DFT results

PBEsol gives Hf5CN4 in I4/mmm (-4.5% uniaxial strain along [110], other dimensions held) a D(E) averaged from about 0.2 eV below to about 0.2 eV above EF of 0.254 states/eV per atom. PET-OMat-S (machine-learned potential) gives InBPSb in R3m, No. 160 a volume per atom of 22.3 Å^3/atom. rev-vdW-DF2 gives ordered MoS0.25Te1.75 in Cm, No. 8 (-2% biaxial strain in the (001) plane) an average in-plane stress (σxx + σyy)/2 (tensile > 0) of -2.189 GPa. PET-MAD-S 1.6 (machine-learned potential) gives K2AgBiSb2 in P-4m2, No. 115 (remark: doubtful: it relaxed to a cell whose proportions differ from the given one's by over 8%) an arithmetic mean of the Voigt and Reuss shear moduli of 7.76 GPa, an isotropic Young's modulus in the Voigt–Reuss–Hill (VRH) scheme of 20.71 GPa, a stiffness matrix element C11 of 30.53 GPa, a stiffness matrix element C12 of 16.41 GPa, a stiffness matrix element C13 of 15.09 GPa and a stiffness matrix element C33 of 33.99 GPa.